compound	space group	case	method	remark	result
GeBiSbTe4	C2/m	-2.4% biaxial strain in the (001) plane, other dimensions held	MACE-MPA-0 (machine-learned potential)	-	energy relative to the unstrained cell 10.88 meV/atom; mean in-plane stress, positive in tension -2.474 GPa
Sb2O5	P2_1/c	-1.6% biaxial strain in the (100) plane	PET-MAD-S 1.6 (machine-learned potential)	-	energy relative to the unstrained cell 6.399 meV/atom; mean in-plane stress, positive in tension -5.613 GPa
33R-SiC	R3m	-1% uniaxial strain along [1-100]	PET-OMat-S (machine-learned potential)	-	energy relative to the unstrained cell 1.481 meV/atom; uniaxial stress, positive in tension -4.577 GPa
MgZn4S5	R3m	-3.6% uniaxial strain along [11-20]	CHGNet 0.3.0 (machine-learned potential)	-	energy relative to the unstrained cell 4.871 meV/atom; uniaxial stress, positive in tension -1.971 GPa
CsCuCl3	C222_1	+1% biaxial strain in the (001) plane, other dimensions held	SevenNet-0 (machine-learned potential)	-	energy relative to the unstrained cell 0.507 meV/atom; mean in-plane stress, positive in tension 0.272 GPa
Mg5ZnO6	C2/m	-3.6% uniaxial strain along [100]	rigid-ion Morse (force field)	-	energy relative to the unstrained cell 10.91 meV/atom; uniaxial stress, positive in tension -10.84 GPa
Bi2O2Se	I4/mmm	+0.8% biaxial strain in the (110) plane	SCAN	doubtful: it includes the strain energy of another functional's geometry	energy relative to the unstrained cell -0.660 meV/atom
Ga2Al4PAs5	P3m1	+3.6% shear strain between [0001] and [1-100]	DFT-PBEsol	-	energy relative to the unstrained cell 2.966 meV/atom; shear stress 1.175 GPa